Calculated properties

- Hg$_3$MgSe$_3$Te [Amm2]: MACE-MPA-0+D3(BJ) (machine-learned potential) volume 30.3 Å³ per atom
- MnCl$_3$ [R$\bar{3}$]: rev-vdW-DF2 volume 22.4 Å³ per atom
- NiRh$_6$V$_5$ [Immm]: HSE volume 13.0 Å³ per atom
- C$_2$HCl$_5$ [Pnma], at p = 2 GPa: r2SCAN+D3(BJ) volume 18.6 Å³ per atom
- ZnRh$_4$Zr$_2$Sc [R$\bar{3}$m], under biaxial strain of -1.5% in the (11$\bar{2}$0) plane: PET-MAD-S 1.6 (machine-learned potential) volume 16.0 Å³ per atom
- Sr3HfZrO7 [I4mm]: r²SCAN volume 14.8 Å³ per atom
- Pb$_3$SnNa$_4$Br$_{12}$ [I4/m]: HSE volume 37.2 Å³ per atom
- YLaSi$_2$O$_7$ [C2/c], C2 ordering, 33% unlike pairs: GGA-PBEsol volume 13.8 Å³ per atom
- Bi$_2$CdS$_4$ [R$\bar{3}$m]: HSE06+D3(BJ) volume 23.2 Å³ per atom
- Ni$_3$Co$_4$Pt [Pmm2], under biaxial strain of +1% in the (010) plane: EAM (force field) volume 11.5 Å³ per atom
- Au3In2 [P-3m1]: r2SCAN-L volume 21.9 Å³ per atom
- Au$_6$PdTi [C2/m], uniaxial strain ∥ [100]: -2%: EAM (force field) volume 16.9 Å³ per atom
- La$_6$SbBi$_5$ [C2/m], uniaxial strain ∥ [100]: -0.75%: r²SCAN volume 36.5 Å³ per atom
- InPbCsCl$_6$ [P312], under biaxial strain of +1.5% in the (0001) plane: MACE-MPA-0 (machine-learned potential) volume 40.2 Å³ per atom
- Ba6Au3Sb2As [C2/m], Immm order: PET-OMat-S (machine-learned potential) volume 35.0 Å³ per atom
- NiCo$_5$Fe$_2$ [I4/mmm], uniaxial strain ∥ [001]: -2%: r²SCAN volume 11.0 Å³ per atom